Br-Si(100) surface (2×1, 1 Br on each dimer atom), etch step (*Si)2SiBr2 + F2(g) → (*Si)SiBr2F + *SiF (F2 breaking the Si-Si back bond; once the site has reacted with 1 Br2), 1.18 nm² surface cell; RPBE//r²SCAN+rVV10 (remark: not checked against measurements; includes the strain of a crowded layer; one ligand starts as a bridge to another atom; other bonds change too); E(product) − E(separated reactants) -6.99 eV